[r²SCAN] TaSbO₅(010) [P2/c]: surface energy = 1.27 J/m2